DFT results

β-W-type Nb3In, Al_In center, 1 out of 8 by DFT-r2SCAN → unit cell dimension a 5.293 Å, mean dopant–neighbour distance over the 12 closest atoms 2.885 Å, atomic volume change ΔΩ/Ω_0 -0.760 %
In3AlP2As2 in Amm2, No. 38 by DFT-r2SCAN → unit cell dimension a 4.159 Å, b 8.355 Å, cell length c 11.80 Å
InSnGaF6 in P3, Pb substituting for In, 16.7% Pb by rVV10 → unit cell dimension a 5.811 Å, cell length c 4.894 Å, mean dopant–neighbour distance over the 6 closest atoms 2.588 Å, atomic volume change ΔΩ/Ω_0 -2.047 %
antifluorite Mg2Si, Ru_Mg center, 1 out of 32 by DFT-r2SCAN → unit cell dimension a 6.305 Å, mean dopant–neighbour distance over the 4 closest atoms 2.533 Å, atomic volume change ΔΩ/Ω_0 -1.559 %
Mg6AuZn in C2/m, No. 12, Pt_Au center, 1 out of 4 by DFT-r2SCAN → unit cell dimension a 6.619 Å, b 6.603 Å, cell length c 7.877 Å, mean dopant–neighbour distance over the 8 closest atoms 2.755 Å, atomic volume change ΔΩ/Ω_0 -1.281 %
Li2TaNbO6 in Pmm2, No. 25 by DFT-r2SCAN → unit cell dimension a 3.909 Å, b 7.819 Å, cell length c 4.068 Å
Ag5Se4 in I4/m, No. 87 by DFT-PBEsol → unit cell dimension a 10.08 Å, cell length c 4.281 Å
Ru3Co in P-6m2, No. 187 by DFT-r2SCAN → unit cell dimension a 2.677 Å, cell length c 8.339 Å
BaCrS3 in P63/mmc by DFT-PBEsol → unit cell dimension a 6.582 Å, cell length c 5.480 Å
Ni2GeO4 in Fd-3m, No. 227, Cu_Ge center, 1 out of 8 by DFT-r2SCAN (remark: doubtful) → unit cell dimension a 8.211 Å, mean dopant–neighbour distance over the 4 closest atoms 1.901 Å, atomic volume change ΔΩ/Ω_0 -0.398 %
TaWGeSi3 in P4mm, Nb substituting for W, 1 in 4 by DFT-r2SCAN → unit cell dimension a 3.275 Å, cell length c 8.106 Å, mean dopant–neighbour distance over the 10 closest atoms 2.694 Å, atomic volume change ΔΩ/Ω_0 1.001 %
WMn2Al in Fm-3m by DFT-PBEsol → unit cell dimension a 5.845 Å, mass density 10.66 g/cc, mean NN distance 2.531 Å, smallest interatomic separation 2.531 Å
Cu2In2Sb in C2/m, No. 12, Pt_Cu center, 1 out of 12 by DFT-r2SCAN → unit cell dimension a 9.342 Å, b 3.870 Å, cell length c 6.176 Å, mean dopant–neighbour distance over the 8 closest atoms 2.757 Å, atomic volume change ΔΩ/Ω_0 0.632 %
Si7CGe6 in R3 by DFT-r2SCAN → unit cell dimension a 10.02 Å, cell length c 9.298 Å
ordered Zr0.75Ti0.25N in Cmmm, No. 65 by DFT-r2SCAN → unit cell dimension a 6.370 Å, b 9.013 Å, cell length c 3.194 Å
PdSn in P6_3/mmc, No. 194 by DFT-r2SCAN → unit cell dimension a 4.093 Å, cell length c 5.546 Å, mass density 9.294 g/cc, mean NN distance 2.740 Å, smallest interatomic separation 2.740 Å
ThPdPb in F-43m, No. 216, Co_Pd center, 1 out of 8 by DFT-r2SCAN → unit cell dimension a 6.810 Å, mean dopant–neighbour distance over the 8 closest atoms 2.878 Å, atomic volume change ΔΩ/Ω_0 -1.267 %
ordered InSe0.75S0.25 in Pmm2, No. 25 by r²SCAN+D3(BJ) → unit cell dimension a 3.986 Å, b 16.76 Å, cell length c 6.899 Å
GaBAs2 in I-42d, Be substituting for Ga, 1 in 16 by DFT-r2SCAN → unit cell dimension a 5.251 Å, cell length c 10.19 Å, mean dopant–neighbour distance over the 4 closest atoms 2.274 Å, atomic volume change ΔΩ/Ω_0 -0.882 %
La2ZnCrO6 in R-3, No. 148 by DFT-r2SCAN → unit cell dimension a 5.568 Å, cell length c 13.28 Å
ScRuCo2C in P4/mmm, No. 123 by DFT-r2SCAN → unit cell dimension a 3.844 Å, cell length c 4.024 Å, mass density 7.704 g/cc, mean NN distance 2.099 Å, avg. distance from Ru to its 2 NNs 2.012 Å
Cs2Hg3Sn2S8 in P-1, Ga substituting for Hg (3-fold site), 1 in 6 by DFT-PBEsol → unit cell dimension a 6.790 Å, b 7.854 Å, cell length c 9.247 Å, mean dopant–neighbour distance over the 3 closest atoms 2.283 Å, atomic volume change ΔΩ/Ω_0 -0.611 %
Sc9In3O2 in P-3m1, Br substituting for O, 1 in 4 by DFT-r2SCAN → unit cell dimension a 6.414 Å, cell length c 7.936 Å, mean dopant–neighbour distance over the 6 closest atoms 2.516 Å, atomic volume change ΔΩ/Ω_0 5.619 %
TaWMo2N4 in P-3m1, No. 164, Mn_Mo center, 1 out of 8 by DFT-r2SCAN → unit cell dimension a 2.862 Å, cell length c 11.49 Å, mean dopant–neighbour distance over the 6 closest atoms 2.202 Å, atomic volume change ΔΩ/Ω_0 -0.043 %
RbK3Cu2As2 in Pm, No. 6 by DFT-r2SCAN → unit cell dimension a 6.183 Å, b 5.910 Å, cell length c 6.532 Å
Nb4InC2O in P-6m2 by DFT-r2SCAN → unit cell dimension a 3.185 Å, cell length c 12.49 Å
TiN by DFT-r2SCAN → unit cell dimension a 4.240 Å, mass density 5.393 g/cc, mean NN distance 2.120 Å, avg. distance from Ti to its 6 NNs 2.120 Å; vs experiment: a = 4.25 Å (rock-salt, annealed at 1700 C), density 5.44 g/cm³ (cubic, theoretical (X-ray) density)
Ga2AlP2As in Pmm2, Si substituting for Al (next to 2 As and 2 P), 1 in 4 by DFT-r2SCAN → unit cell dimension a 3.928 Å, b 3.895 Å, cell length c 16.44 Å, mean dopant–neighbour distance over the 4 closest atoms 2.343 Å, atomic volume change ΔΩ/Ω_0 -0.863 %
cubic perovskite SrFeO3, Ba_Sr center, 1 out of 7 by DFT-r2SCAN → unit cell dimension a 3.845 Å, mean dopant–neighbour distance over the 12 closest atoms 2.759 Å, atomic volume change ΔΩ/Ω_0 1.361 %
TiNbWAl5 in P4/mmm, No. 123, Zn_Al center (next to 6 Al, 2 Nb, 2 Ti and 2 W), 1 out of 20 by DFT-r2SCAN → unit cell dimension a 3.911 Å, cell length c 8.238 Å, mean dopant–neighbour distance over the 12 closest atoms 2.806 Å, atomic volume change ΔΩ/Ω_0 -0.275 %
SrSc2Te4 in P21/m, Ag substituting for Sr, 1 in 4 by DFT-r2SCAN → unit cell dimension a 4.221 Å, b 14.76 Å, cell length c 7.290 Å, mean dopant–neighbour distance over the 6 closest atoms 3.125 Å, atomic volume change ΔΩ/Ω_0 -0.521 %
SnSb2Te4 in R-3m, No. 166, Sc_Sb center, 1 out of 8 by r²SCAN+rVV10 → unit cell dimension a 4.321 Å, cell length c 42.12 Å, mean dopant–neighbour distance over the 6 closest atoms 2.970 Å, atomic volume change ΔΩ/Ω_0 -0.440 %